m-O₂Zr, W_Zr; HSE06 (remark: this charge state isn't settled); W–O nearest-neighbour bond length for charge -3: 2.04 Å; off-center distance of the W dopant, charge state -3: 0.65 Å; W–O nearest-neighbour bond length for charge -4: 2.07 Å; off-center distance of the W dopant, charge state -4: 0.67 Å